Simulation summary

At the HSE06 level, Zn3GaO4 (#121) shows a density of states within about 0.4 eV of the Fermi level of 0.089 states/eV per atom.
According to SG4, PtCu5Zn6 (Immm) has a density of states within about 0.4 eV of the Fermi level of 0.276 states/eV per atom.
At the PBEsol level, Mg14InBi (#187) shows a density of states within about 0.4 eV of the Fermi level of 0.430 states/eV per atom.
At the mBEEF level, S substituting for O (site 1 of 4) in Nb2TiVO8 (Imm2) (1 in 24) shows a density of states within about 0.4 eV of the Fermi level of 0.260 states/eV per atom, a spin polarisation near the Fermi level of 73.05 %, a net spin moment of the cell of 9 μB and a largest spin moment on one atom of 2.281 μB.
At the PBEsol+D3(BJ) level, B8 AlAs shows a density of states within about 0.4 eV of the Fermi level of 0.231 states/eV per atom.
According to r2SCAN, vanadium-site lithium (12-fold site) in V5Se4 (#87) (1 out of 15) has a density of states within about 0.4 eV of the Fermi level of 0.745 states/eV per atom.
According to r2SCAN, cobalt-site rhodium (site 2 of 3) in Ir2Co5 (#166) (5% Rh-doped) has a density of states within about 0.4 eV of the Fermi level of 0.938 states/eV per atom, a spin polarisation near the Fermi level of -58.83 %, a net spin moment of the cell of 41.26 μB and a largest spin moment on one atom of 2.008 μB.
At the optB88-vdW level, Y3Zn4Al7 (#12) shows a density of states within about 0.4 eV of the Fermi level of 0.373 states/eV per atom.
According to r2SCAN+rVV10+SOC, a neutral carbon-site vacancy (site 2 of 3) in Ti5TaC5 (#2) (supercell of 33 atoms) (remark: doubtful: the average over energy may be far from the value at the Fermi level itself, and can even change the other way) has a density of states within about 0.4 eV of the Fermi level of 0.389 states/eV per atom.
At the r2SCAN level, PtPd6Cu (#123) shows a density of states within about 0.4 eV of the Fermi level of 1.414 states/eV per atom.
At the BEEF-vdW level, La6RuIr2Rh (#146) shows a density of states within about 0.4 eV of the Fermi level of 0.595 states/eV per atom.
At the r2SCAN level, barium-site yttrium in Ba2Pt4Ga3Sb (#21) (1 out of 6) shows a density of states within about 0.4 eV of the Fermi level of 0.390 states/eV per atom.
According to HSEsol, Ca3IrSn3 (#2) has a density of states within about 0.4 eV of the Fermi level of 0.339 states/eV per atom.
According to optB86b-vdW, silicon-site lead in α-Pt2Si (1 out of 8) has a density of states within about 0.4 eV of the Fermi level of 0.275 states/eV per atom.
At the HSE06 level, a neutral molybdenum-on-tantalum antisite defect (next to 2 Mo and 6 W) in Ta3W3Mo2 (#2) (supercell of 32 atoms) shows a density of states within about 0.4 eV of the Fermi level of 0.402 states/eV per atom.
At the WC level, yttrium-site tungsten in tetragonal YC2 (1 out of 16) shows a density of states within about 0.4 eV of the Fermi level of 0.260 states/eV per atom.
At the AM05 level, magnesium-site cadmium in Mg2Rh5ZnB2 (#127) (1 out of 8) shows a density of states within about 0.4 eV of the Fermi level of 0.356 states/eV per atom.
At the LDA level, silver-site indium in UAgCu4 (#216) (12.5% In-doped) (remark: not the ground state) shows a density of states within about 0.4 eV of the Fermi level of 1.521 states/eV per atom, a spin polarisation near the Fermi level of 71.94 %, a net spin moment of the cell of 10.8 μB and a largest spin moment on one atom of 1.502 μB.
At the LDA level, palladium-site copper in ZrPdIn5 (#123) (1 out of 4) shows a density of states within about 0.4 eV of the Fermi level of 0.508 states/eV per atom.
At the PBEsol level, Fe9Mo3Co2 (#38) shows a density of states within about 0.4 eV of the Fermi level of 1.070 states/eV per atom, a spin polarisation near the Fermi level of -15.81 %, a largest spin moment on one atom of 2.493 μB and an energy of mixing from Fe6Co and Mo6Co in the I4/mmm structure of 53.62 meV/atom.
At the OFR2 level, a neutral rhodium-on-lanthanum antisite defect in La2Rh3Au (#166) (supercell of 24 atoms) shows a density of states within about 0.4 eV of the Fermi level of 0.729 states/eV per atom.
At the LDA level, a neutral palladium-site vacancy in PdIn2 (#140) (supercell of 24 atoms) shows a density of states within about 0.4 eV of the Fermi level of 0.438 states/eV per atom.
At the PBEsol level, a neutral indium-on-gold antisite defect in NiAuIn4 (#123) (supercell of 24 atoms) shows a density of states within about 0.4 eV of the Fermi level of 0.366 states/eV per atom.
According to LDA, Cu2Au6In (Immm) has a density of states within about 0.4 eV of the Fermi level of 0.297 states/eV per atom.